First-principles data

AM05 run on Hf2CoCu (No. 225) finished: volume = 15.6 Å³/atom
PBEsol run on NaGdSe2 (No. 166), -2.4% biaxial strain parallel to (0001) finished: volume = 24.7 Å³/atom